Calculated properties

At the DFT (r2SCAN) level, a (010)-oriented film of Nb3Ru (thickness ≈ 9 Å, indexed as {110} in the underlying cubic cell, V substituted for the outermost Nb) (remark: doubtful) shows an average DOS within approximately ±0.2 eV of the Fermi level of 1.050 states/eV per atom.
At the N12 level, the (110) face of orthorhombic Ru3B (Cmcm) (13.3 Å thick) shows an average DOS within approximately ±0.2 eV of the Fermi level of 0.995 states/eV per atom.
At the WC level, monoclinic In2Al (C2/c) shows an average DOS within approximately ±0.2 eV of the Fermi level of 0.437 states/eV per atom.
At the DFT (PBEsol) level, the (100) face of tetragonal Hf2TiNbN4 (I-4m2) (6.6 Å thick) shows an average DOS within approximately ±0.2 eV of the Fermi level of 0.444 states/eV per atom.
At the DFT (r2SCAN) level, tetragonal MgYPd2 (P4/mmm) shows an average DOS within approximately ±0.2 eV of the Fermi level of 0.373 states/eV per atom and an average Fermi velocity of 7.164 10⁵ m/s.
According to DFT (PBEsol), the (11-20) surface of YNi4Ga2Al (R-3m) (8.0 Å film) has an average DOS within approximately ±0.2 eV of the Fermi level of 0.633 states/eV per atom.
According to r2SCAN+SOC, the (11-20) surface of Mg4PtSi2 (R-3m) (4.4 Å film) has an average DOS within approximately ±0.2 eV of the Fermi level of 0.415 states/eV per atom.
According to DFT (r2SCAN), a (10-10)-oriented film of Zr2CoGa3 (film thickness ~9 Å, plane indexed on the ordered lattice, Sn replacing the outermost Ga atoms) has an average DOS within approximately ±0.2 eV of the Fermi level of 0.841 states/eV per atom.
According to DFT (r2SCAN), the (110) face of tetragonal Ir5CuAl4 (P4/mmm) (4.2 Å thick) has an average DOS within approximately ±0.2 eV of the Fermi level of 0.725 states/eV per atom.
According to DFT (r2SCAN), the (101) surface of PtAl4Ge (P4/mmm) (13.8 Å film) has an average DOS within approximately ±0.2 eV of the Fermi level of 0.170 states/eV per atom.
According to DFT (PBEsol), In2AlTe4 (I-42m) has an average DOS within approximately ±0.2 eV of the Fermi level of 0.321 states/eV per atom, an elastic stiffness constant C11 of 47.56 GPa, an elastic stiffness constant C12 of 15.22 GPa, an elastic stiffness constant C13 of 15.27 GPa, an elastic stiffness constant C33 of 12.33 GPa and an elastic stiffness constant C44 of 14.50 GPa.
According to v2-sregTM, the (10-10) face of Ni3Sn-type Ti3In (15.2 Å thick) has an average DOS within approximately ±0.2 eV of the Fermi level of 1.238 states/eV per atom.
At the DFT (r2SCAN) level, the (001) face of tetragonal Ca8Y (I4/mmm) (5.4 Å thick) (remark: doubtful) shows an average DOS within approximately ±0.2 eV of the Fermi level of 1.366 states/eV per atom.
At the DFT (r2SCAN) level, the (010) face of orthorhombic YZr2Ga (Cmcm) (10.3 Å thick) shows an average DOS within approximately ±0.2 eV of the Fermi level of 1.122 states/eV per atom.
At the DFT (r2SCAN) level, a (10-10)-oriented film of VMoSi (film thickness ~12 Å, plane indexed on the ordered lattice, Nb replacing the outermost V atoms) shows an average DOS within approximately ±0.2 eV of the Fermi level of 0.690 states/eV per atom.
At the GAM level, the (100) face of orthorhombic Ca3Ga2Ge2 (Immm) (10.1 Å thick) shows an average DOS within approximately ±0.2 eV of the Fermi level of 0.748 states/eV per atom.